First-principles data

Calculations on RuCaO4 (Pbcn) with r2SCAN yield a bulk modulus B of 86 GPa.
With r2SCAN, we obtain for In2Pd4Sr3 (C2/m) a cell volume per atom of 25.1 A^3/atom.
With r2SCAN, we obtain for magnesium sulfite (MgSO3) (P2_1/c) an average Bader volume per Mg atom of 5.1 Å^3, an average Bader volume per S atom of 13.0 Å^3 and an average Bader volume per O atom of 14.8 Å^3.
With r2SCAN, we obtain for ReMg2KN4 (Pmn2_1) a computed energy band gap of 2.78 eV.
Calculations on AuPd3Sr2Sb4 (P-4m2) with r2SCAN yield a DOS at the Fermi level (SOC included) of 0.36 per eV per atom.
Calculations on K2GeF6 (P-3m1) with r2SCAN yield a computed energy band gap of 7.27 eV.
Calculations on HfCuGa (P63/mmc) with r2SCAN yield a real part of the dielectric function at 633 nm of -0.34 and an imaginary dielectric function ε2(633 nm) of 16.
Calculations on GaAuCu (Ama2) with r2SCAN yield a n(Cu 3d) per atom summed over filled states of 9.8, a Cu 3d-band center vs. EF (occupied states) of -2.98 eV, a n(Au 5d) per atom summed over filled states of 9.6, an Au 5d-band center vs. EF (occupied states) of -5.33 eV, a n(Ga 4s) per atom summed over filled states of 1.3 and a Ga 4s-band center vs. EF (occupied states) of -6.76 eV.
With r²SCAN+rVV10, we obtain for C4H12Cl2FeO4 (P2_1/c) a computed smallest direct gap of 1.24 eV.
With r2SCAN, we obtain for SrZrRh (P4/nmm) a n(Zr 4d) per atom summed over filled states of 3.1, a Zr 4d-band center vs. EF (occupied states) of -2.19 eV, a n(Rh 4d) per atom summed over filled states of 8.5 and a Rh 4d-band center vs. EF (occupied states) of -2.78 eV.
With r²SCAN+rVV10 shifted to the HSE06 gap, we obtain for C16H14IN3O2 (P1) a zero-frequency electronic refractive index of 1.84, a high-frequency dielectric constant ε∞ of 3.40, a real part of the complex refractive index at 589 nm of 1.91, an optical anisotropy Δn in the long-wavelength limit of 0.400, a birefringence at a wavelength of 589 nm of 0.463 and a νd of 18.
Calculations on PdSrTe (P-6m2) with r²SCAN+rVV10 yield a Pd–Te nearest-neighbor distance of 2.66 Å and a Sr–Pd nearest-neighbor distance of 3.42 Å.
Calculations on PtNi2Ge4 (R-3m) with r2SCAN yield a plasma frequency ωp of 6.25 eV, an rms Fermi velocity ⟨v_F²⟩^(1/2) of 8.60 ×10⁵ m/s, a ρ0λ product of 11.1 ×10⁻¹⁶ Ω m², a ħω_p,min of 4.71 eV, a largest principal plasma frequency of 6.89 eV and a ρλ product along the best axis of 9.14 ×10⁻¹⁶ Ω m².
With r2SCAN, we obtain for Y3Co2Pt (P4/mmm) an electric field gradient Vzz at Co of 0.85 ×10²¹ V/m², a quadrupole asymmetry parameter for cobalt of 0.00, a magnitude of the Co quadrupole coupling constant of 8.65 MHz and a highest Co NQR frequency of 1.85 MHz.
With r2SCAN, we obtain for In12AgSr2 (P4/nbm) a n(Ag 4d) per atom summed over filled states of 9.7, an Ag 4d-band center vs. EF (occupied states) of -5.62 eV, a n(In 5s) per atom summed over filled states of 1.2, an In 5s-band center vs. EF (occupied states) of -5.50 eV, a n(In 5p) per atom summed over filled states of 2.1 and an In 5p-band center vs. EF (occupied states) of -2.93 eV.
Calculations on Fe25La2P12 (Pbam) with r2SCAN yield a lanthanum site moment of -0.04 μB.